[DFT-PBEsol] HfTiO4 (space group Cmmm), 1 + 1 superlattice: volumetric mass density = 7.087 g cm⁻³, mean distance to the closest neighbouring atom = 1.982 Å, unit-cell parameter a = 6.616 Å, b lattice parameter = 6.665 Å, cell parameter along the c axis = 3.086 Å, Ti–neighbour distance averaged over the 6 closest atoms = 1.976 Å; vs observed: HfTiO4 (Pbcn): density 7.21 g/cm³
[PBE+D3(BJ)] MoWSe2S2 (space group P3m1), (4+4) SL: volumetric mass density = 7.492 g cm⁻³, mean distance to the closest neighbouring atom = 2.468 Å, unit-cell parameter a = 3.212 Å, cell parameter along the c axis = 24.89 Å, S–neighbour distance averaged over the 3 closest atoms = 2.417 Å, Se–neighbour distance averaged over the 3 closest atoms = 2.518 Å